First-principles data

When the band of the Si-O stretch of OH bonded to Si (mixed with the motion of the slab's own bonds; bend of OH bonded to Si; the higher in wavenumber of 2 such; one mode per cell) at the reacting site before the step B-O-H* + Hf(NMe2)4 → B-O-Hf(NMe2)3* + HNMe2 (earlier: BCl3 binds at O-H and loses Cl as HCl, then H2O replaces the grafted group's Cl with OH, releasing HCl (twice)) on α-cristobalite SiO2(101) with 4.9 single silanols per nm² (1.6 nm² cell) is calculated with GGA-PBEsol (remark: not checked against measurements), the infrared intensity I⊥ (per cell, field perpendicular to the surface plane) is 1.9 km/mol.
When the band of the antisymmetric N-H stretch of NH2 bonded to Si (the higher in wavenumber of 2 such; one mode per cell) at the reacting site after the step N-H* + SiMe3(NMe2) → N-SiMe3* + HNMe2 on amorphous Si3N4 with 4.3 NH2 and 4.3 NH per nm² (1.2 nm² cell) is calculated with r²SCAN+rVV10 (remark: not checked against measurements; one small patch, and a learned potential made the glass; the product may have lower forms), the infrared intensity I⊥ (per cell, field perpendicular to the surface plane) is 1.9 km/mol.
We ran r²SCAN+rVV10 on the band of the Ge-H stretch of GeH bonded to three Si (one mode per cell) at the reacting site after the step NH3(g) → NH2* + H* (at neighbouring atoms of two dimers in one row (bare Ge and bare Ge)) on bare Si(001) slab with the (2×1) reconstruction (slab model with a cell area of 2.4 nm²) (remark: not checked against measurements; the product may have lower forms) and found that its infrared intensity I⊥ (per cell, field perpendicular to the surface plane) is 15 km/mol.